Calculated properties

1. F segregated at the Σ5 (310)[001] symmetric tilt grain boundary in bcc Mo, A = 0.78 nm² per solute: DFT-PBEsol (remark: the same calculation in r2SCAN missed its lab check) segregation energy at the most stable site, relative to a substitutional site in bulk Mo (negative = favorable segregation) -2.30 eV